DFT results

According to r²SCAN, C interstitial (C_i) near the interface, nitrided SiO2 on 4H-SiC polar faces (0.6 Å into the amorphous SiO2 from interface 2, the C face, (000-1), of 4H-SiC against nitrided SiO2, bonded to 1 N + 1 O + 1 Si at charge +2, bonded to 1 N + 1 O + 2 Si at charge -2) (remark: one site in one model; shallow levels aren't counted; includes a wider rearrangement of the stack) has a thermodynamically stable charge state with E_F at the 4H-SiC valence band maximum of 0.00 e and a q(E_F = E_C), 4H-SiC of -1 e.